First-principles data

LAK on r2SCAN geometries predicts that an In atom (bonded to 4 O and 1 H; to 5 O without the defect; 2.08 Å from the defect) at an O vacancy holding two H (charge +2; as one H on metal and a hydroxyl; the missing O was bonded to 3 In and 1 Zn; nearest metals In at 2.1 Å, In at 2.1 Å, In at 2.6 Å, Zn at 2.9 Å and In at 3.2 Å) in a-In-Zn-O (cation ratio In:Zn = 2:1) (remark: such values missed their lab check, which had only other elements; a learned potential made the glass) has an indium-115 quadrupolar coupling C_Q of -159 MHz.

harmonic transition-state theory on optB88-vdW//rev-vdW-DF2 gives the reaction Ni(CO)4* → Ni(CO)3* + CO* on Si-terminated NiSi2(111) precovered with 7.8 Cl per nm² (1.15 nm² cell) (remark: the same calculation in rev-vdW-DF2 missed its lab check on clean surfaces' barriers; no saddle was found on the path; may be too fast, as any rise to the separated fragments isn't counted) a decadic logarithm of the forward rate coefficient in s⁻¹ at 200 °C of 3.3, a decadic logarithm of the forward rate coefficient in s⁻¹ at 300 °C of 5.6, a decadic logarithm of the forward rate coefficient in s⁻¹ at 400 °C of 7.3 and a log₁₀ of the reaction probability per gas-surface collision at 300 °C, without blocking by the layer of -7.1.

r2SCAN+rVV10 predicts that the Ag(001)/PbTiO3(001)/SrRuO3(001) capacitor, listed top to bottom, with SrO-ended SrRuO3 and tetragonal P4mm PbTiO3, in short circuit (17 cation planes thick, ending in TiO2, cubic perovskite SrRuO3 and fcc Ag strained to fit the film, abrupt single-domain model, polarized away from the top interface, reached by spontaneous reversal from the opposite polarity) (remark: the same calculation in HSE06 missed its lab check; the top electrode is strained by up to 5.0%; sensitive to the k-mesh; carriers spilled into the film in r2SCAN+rVV10, so barriers and fields reflect a pinned band edge, not the interface) has an electron Schottky barrier height with polarization pointing away from the interface of 0.89 eV, an n-type SBH (polarization into the interface) of -0.32 eV, a depth of the valence-band maximum below the electrode Fermi level (P away from the interface) of 1.09 eV and an EF − EV at the interface that the polarisation points towards of 2.30 eV.

r2SCAN ΔSCF on r2SCAN+rVV10 geometries gives an N atom (bonded to 2 C, and to Ti of the surface) of intact adsorbed pyridine on bare anatase TiO2(101) (coverage 0.86 per nm²) a N 1s core-level binding energy (CLBE, from the surface's pre-adsorption vacuum level, aligned to one measured peak) of 405.13 eV.

LAK + Landauer transport gives Sn at the Σ9 (114)[1-10] symmetric tilt boundary in face-centred cubic Rh (substituting for Rh, 3.26 solute atoms per nm²) (remark: the same calculation in r2SCAN missed its lab check on pure metals' clean boundaries; may not be converged) an impurity-induced excess boundary resistance (resistance × area) of 0.168 fΩ m², a resistance–area product (RA) of 0.568 fΩ m², a ⟨R⟩, average electron reflection probability of 57.6 % and an area-normalized Landauer conductance of 1.014 ×10¹⁵ S/m².

rev-vdW-DF2 gives adsorbed Al(CH3)2F on Al-terminated Ni2Al3(10-11) (remark: this method missed its lab check on binding energies) a ΔG_ads (harmonic approximation, 200 °C, 10 Pa) of -0.42 eV, a ΔG_ads (harmonic approximation, 300 °C, 10 Pa) of -0.16 eV and a ΔG_ads (harmonic approximation, 400 °C, 10 Pa) of 0.10 eV.

r²SCAN predicts that interstitial F in NbC (Fm-3m) (another low site, F takes a site of C and pushes that atom out, F next to 6 Nb and 4 C, host C displaced off the lattice sites, 0.42 Å from the nearest ideal C site) has a shortest F-Nb interatomic distance of 2.27 angstrom and a shortest F-C interatomic distance of 2.46 angstrom.

r2SCAN+rVV10 predicts that sphalerite-structure ZnO:(Na,Ga) with 4.17 at.% Na and 4.17 at.% Ga relative to all cations (stress-free, one quasi-random Zn44Na2Ga2O48 cell) has an effective coordination of Zn atoms of 4.0, a mean interatomic distance from Zn to its bonded neighbors of 1.965 angstrom, an effective coordination of Ga atoms of 4.0, a mean interatomic distance from Ga to its bonded neighbors of 1.862 angstrom, an effective coordination of Na atoms of 4.0 and a mean interatomic distance from Na to its bonded neighbors of 2.177 angstrom.

r2SCAN+rVV10//rev-vdW-DF2 gives the decomposition of adsorbed SiH3CH3 to adsorbed SiH2CH3 and adsorbed H on silicon-terminated C54 TiSi2(111) with 17.6 preadsorbed titanium atoms per square nanometer (1.36 nm² cell) (remark: the same calculation in rev-vdW-DF2 missed its lab check on clean surfaces' barriers; may include the slab's own magnetism; the program warned about an electronic state; an adsorbed state may be short-lived) an Ea,rev (from separately adsorbed products) of 0.83 eV.

rev-vdW-DF2 gives the band of the O-H stretch of weakly hydrogen-bonded OH bonded to Si (the lower in wavenumber of 2 such; one mode per cell) at the reacting site before the step O-HfI3* + H2S → O-HfI2(SH)* + HI (earlier: HfI4 binds at O-H and loses I as HI) on α-cristobalite SiO2(101) slab bearing 4.9 single silanols (≡Si-OH) per square nanometer of surface (1.6 nm² cell) (remark: such values missed their lab check in r2SCAN+rVV10) a harmonic vibrational frequency of 3459 1/cm.

CCSD(T)//ωB97X-D3(BJ) gives the gas-phase protolysis MgCp2 + HI → MgCpI + CpH an enthalpy change from reactants to products at 298 K of -38.4 kJ mol⁻¹.

r²SCAN predicts that a Ga atom (with a share of the trapped electrons; neighbours O at 1.88, 1.94, 1.96 and 2.11 Å; nearest metal Ga at 2.56 Å; 1.87 Å from the defect) at an O vacancy holding one H (charge -1; as H on metal; the missing O was bonded to 3 Ga; nearest metals Ga at 1.5 Å, Ga at 1.9 Å, Ga at 2.0 Å, Zn at 2.5 Å and Zn at 3.4 Å) in a-Ga-Zn-O (cation ratio Ga:Zn = 1:2) (remark: such values missed their lab check; a learned potential made the glass; it may ionize in a larger cell; metals trap two of the electrons, and in HSE06 such forms are almost never as stable as charge +1) has a quadrupole interaction constant C_Q of the ⁷¹Ga nucleus of -13.8 MHz and an electric field gradient asymmetry parameter of 0.88.

LAK on r2SCAN geometries gives an In atom (bonded to 5 O; to 4 O without the defect; 2.59 Å from the defect) at interstitial H (charge +1; as a hydroxyl; nearest metals Ga at 2.5 Å, In at 2.6 Å, In at 2.6 Å, In at 2.8 Å and Zn at 3.2 Å) in amorphous In-Ga-Zn oxide (In:Ga:Zn = 2:3:1) (remark: such values missed their lab check, which had only other elements; a learned potential made the glass; includes a lasting rearrangement of the glass) an indium-115 quadrupolar coupling C_Q of -337 MHz.

r²SCAN predicts that an added nitrogen atom in amorphous Ta75Si25 (mean over cells, without zero-point energy) (remark: not checked against measurements; the glass itself settled at a site, which makes this unsure; a most stable site has a host atom moved to another place, and a lower one may have been missed; for H in metallic glasses such barriers are mostly above the measured ones; a learned potential made the glass) has an activation energy for diffusion of 2.56 eV.

rev-vdW-DF2 with spin-orbit coupling gives a 6-layer stack of BN in Ab Bc Ab Ca Bc Ca stacking (sites lettered from the bottom, anions in capitals) (remark: not checked against measurements) a wavefunction weight on layer 5 from the bottom at the conduction band edge Ec of 3 % and a wavefunction weight on layer 6 from the bottom at the conduction band edge Ec of 0.00 %.

HSE06 predicts that the O_i-Y_Al complex in α-Al2O3 (charge -1, spin 1/2, about C1 symmetry, nucleus: Y with 7 O at 2.09 to 2.30 Å, part of the defect, 3.87 Å from the atom with the most spin) (remark: this charge is never the stable one; the isotropic part lacks core polarization) has a smallest-magnitude principal component of A(⁸⁹Y) of -7.04 MHz, an intermediate-magnitude principal component of A(⁸⁹Y) of -7.39 MHz and a ⁸⁹Y principal hyperfine coupling constant (largest in magnitude) of -13.9 MHz.

r2SCAN+rVV10 gives Pca2₁ ZrO2 with Ge on 6.25% and Ce on 6.25% of the cation sites (stress-free, one quasi-random Zr28Ge2Ce2O64 cell, single domain, axis 1 the long one and 3 along the polarization as counted from fluorite) (remark: not checked against measurements) a piezoelectric modulus e33 of -2.79 C/m², a piezoelectric modulus e31 of -1.63 C/m², a piezoelectric modulus e32 of -2.91 C/m², a piezoelectric modulus e15 of -0.46 C/m² and a piezoelectric modulus e24 of 1.41 C/m².

HSE06 predicts that Cl on O's site next to interstitial F in monoclinic ZrO2 (P21/c) (in its lowest form at each charge) (remark: not checked against measurements) has a relaxation volume at charge -1, Fermi level at the top of the valence band of 9.4 Å³ and a charge-state -1 relaxation volume, Fermi level pinned to the conduction band edge of 10.0 Å³.

TASK on r2SCAN geometries gives wurtzite CdSe (P6₃mc) in which 1.39% of the Cd sites hold In, a dopant density of 2.4×10²⁰ cm⁻³ (periodic array of neutral dopants, at the undoped r2SCAN+rVV10 lattice, no spin-orbit coupling) (remark: not checked against measurements) a height of the Fermi level above the conduction band bottom for rigid-band doping of the pure crystal to the same free-electron density of 0.683 eV and a g(EF) of the undoped host in the rigid-band model at equal electron concentration of 7.1e+20 per eV per cm³.

LAK on r2SCAN geometries gives an O atom (bonded to 3 Ga; to 2 Ga and 1 Zn without the defect; 3.62 Å from the defect) at an O vacancy (charge +2; the missing O was bonded to 2 Ga and 1 Zn; nearest metals Zn at 1.7 Å, Ga at 2.2 Å, Ga at 2.6 Å, Ga at 3.1 Å and Zn at 3.1 Å) in a-Ga-Zn-O (cation ratio Ga:Zn = 2:1) (remark: such values missed their lab check; a learned potential made the glass; includes a lasting rearrangement of the glass) a ¹⁷O quadrupole coupling constant (C_Q) of 5.29 MHz.

harmonic transition-state theory on rev-vdW-DF2 gives Si3H8* + Cl* → SiH3SiH2SiH2* + HCl* on Si-terminated NbSi2(10-12) with a Cl precoverage of 9.1 per nm² (1.53 nm² cell) (remark: this method missed its lab check on clean surfaces' barriers; the surface itself rearranges; an adsorbed state may be short-lived; it may split as it lands; the layer rearranges into a higher form than its reference, and a lower one may exist; the layer has a lower arrangement that the search missed; the barrier may be too high, as the path starts above the reactants' lowest state; the search may have missed a lower arrangement of the layer; may include a further rebuilding of the surface) a log10 of the forward rate constant in s⁻¹ at 200 °C, per site at unit coverages of -12.8, a log10 of the forward rate constant in s⁻¹ at 300 °C, per site at unit coverages of -8.5 and a log10 of the forward rate constant in s⁻¹ at 400 °C, per site at unit coverages of -5.6.

LAK ΔSCF on r2SCAN geometries predicts that a Zn atom (neighbours O at 1.96, 2.04, 2.04 and 2.05 Å; nearest metal In at 3.07 Å; 2.5 Å from the defect) at interstitial H (charge +1; as a hydroxyl; nearest metals Zn at 2.5 Å, Zn at 2.5 Å, Zn at 2.6 Å, In at 2.7 Å and In at 3.2 Å) in amorphous phase of In-Ga-Zn-O with 2:1:3 cation stoichiometry (remark: not checked against measurements; a learned potential made the glass; includes a lasting rearrangement of the glass; without the cell's charged background, about 0.2 eV higher per unit of positive charge) has a ΔBE(Zn 2p) relative to the Zn mean in the defect-free film of 0.61 eV.

rev-vdW-DF2 on r2SCAN+rVV10 geometries predicts that the reaction Ge-Ge + CH3OH → Ge-OCH3 + H-Ge of one molecule with one Ge-Ge bond in a-GeSe (at the bond with the lowest transition state found) (remark: barely checked against measurements; a learned potential made the glass; probably about 0.2 eV too low, to judge by coupled cluster on molecules; a higher saddle may lie on the way) has a barrier to reaction from the molecule's energetically most favourable state beside the bond of 0.67 eV.

transition-state theory with Eckart tunneling on ωB97M-V//ωB97X-D3(BJ) predicts that the gas-phase formation of GeHI3 and H2 from GeH2I2 and HI by protonolysis (remark: this method missed its lab check on rates) has a decadic logarithm of the reaction rate constant in cm³ per molecule per second at 100 °C in the high-pressure limit of -36.8, a decadic logarithm of the reaction rate constant in cm³ per molecule per second at 200 °C in the high-pressure limit of -31.8, a decadic logarithm of the reaction rate constant in cm³ per molecule per second at 300 °C in the high-pressure limit of -28.5 and a decadic logarithm of the reaction rate constant in cm³ per molecule per second at 400 °C in the high-pressure limit of -26.1.